gas-phase reaction Ti(NMe2)2(OH)2 → Ti(NMe2)(OH)2 + NMe2
functional: PBE0-D3(BJ)
remark: not checked against measurements
bond-breaking enthalpy at 298 K: 287.4 kJ/mol
ΔrS(298 K, 1 bar): 184 J/(mol K)

gas-phase reaction GaCl2(NEt2) → GaCl(NEt2) + Cl
functional: ωB97M(2)//PBE0-D3(BJ)
remark: not checked against measurements
bond-breaking enthalpy at 298 K: 424.7 kJ/mol

the gas-phase reaction PtCl2(cod) → PtCl2 + cod, cod: 1,5-cyclooctadiene
functional: CCSD(T)//PBE0-D3(BJ)
remark: not checked against measurements; spin-orbit coupling is treated only roughly; the program warned about an electronic state
bond-breaking enthalpy at 298 K: 326.7 kJ/mol

gas-phase reaction Cu(acac)(NH3) → Cu(acac) + NH3, acac: acetylacetonato
functional: r2SCAN-D4//PBE0-D3(BJ)
remark: this method missed its lab check
bond-breaking enthalpy at 298 K: 126.0 kJ/mol

the gas-phase reaction GaH3(NH3) → GaH3 + NH3
functional: CCSD(T)//PBE0-D3(BJ)
bond-breaking enthalpy at 298 K: 84.7 kJ/mol

gas-phase reaction GePhCl3 → GeCl3 + Ph
functional: CCSD(T)//PBE0-D3(BJ)
remark: not checked against measurements
bond-breaking enthalpy at 298 K: 374.8 kJ/mol

the gas-phase reaction Mg(CF3)2 → Mg(CF3) + CF3
functional: ωB97M(2)//PBE0-D3(BJ)
remark: not checked against measurements
bond-breaking enthalpy at 298 K: 261.6 kJ/mol

gas-phase reaction W(CO)5(NH3) → W(CO)5 + NH3
functional: PBE0-D3(BJ)
remark: this method missed its lab check
bond-breaking enthalpy at 298 K: 138.4 kJ/mol
ΔrS(298 K, 1 bar): 142 J/(mol K)

gas-phase reaction WF5(OH) → WF4(OH) + F
functional: PBE0-D3(BJ)
bond-breaking enthalpy at 298 K: 454.6 kJ/mol
ΔrS(298 K, 1 bar): 141 J/(mol K)

the gas-phase reaction TeMe(nPr) → TeMe + nPr
functional: PBE0-D3(BJ)
remark: spin-orbit coupling is treated only roughly
bond-breaking enthalpy at 298 K: 209.3 kJ/mol
ΔrS(298 K, 1 bar): 170 J/(mol K)

gas-phase reaction AlCl2(NMe2) → AlCl2 + NMe2
functional: CCSD(T)//PBE0-D3(BJ)
remark: not checked against measurements
bond-breaking enthalpy at 298 K: 395.9 kJ/mol

gas-phase reaction YCl2Br → YCl2 + Br
functional: ωB97M-V//PBE0-D3(BJ)
remark: not checked against measurements
bond-breaking enthalpy at 298 K: 446.3 kJ/mol
ΔGr at 298 K and 1 bar: 409 kJ/mol
ΔGr at 500 K and 1 bar: 382 kJ/mol
ΔGr at 700 K and 1 bar: 355 kJ/mol